DFT results

With HSE06 + Boltzmann transport with a constant relaxation time, we obtain for CaPd2Al3 in P6/mmm (crystal structure from r2SCAN) (remark: the same calculation in r2SCAN missed its lab check on Hall coefficients for a constant mean free path; a component's sign depends on the scattering that is assumed) an ordinary weak-field Hall coefficient at 295 K (negative if electron-like) (field along a) of -0.317 ×10⁻¹⁰ m³/C, an ordinary weak-field Hall coefficient at 295 K (negative if electron-like) (field along c) of -1.47 ×10⁻¹⁰ m³/C and an ordinary weak-field Hall coefficient at 295 K (negative if electron-like) (averaged over directions) of -0.702 ×10⁻¹⁰ m³/C.